- clean cobalt (0001) versus OH-terminated amorphous SiO2 (4.1 OH/nm²), initial uptake of tricarbonyl(trimethylenemethane)ruthenium after the inhibitor 3-hexyne (100 Pa; a layer with a one-molecule gap in each cell wherever it stays), precursor pressure at the surface 10 Pa: transition-state theory on r2SCAN+rVV10 (no better than guessing on published processes) (remark: this method missed its lab check on sticking probabilities; first steps on ideal surfaces, not a film's selectivity; one patch of a glass that a learned potential made; the reference surface relaxed to a lower form; the slab has a lower form; this approach missed its lab check on selectivity; uptake on Co(0001) is rough) log10 uptake rate on Co(0001) minus log10 uptake rate on SiO2 at 150 °C 1.6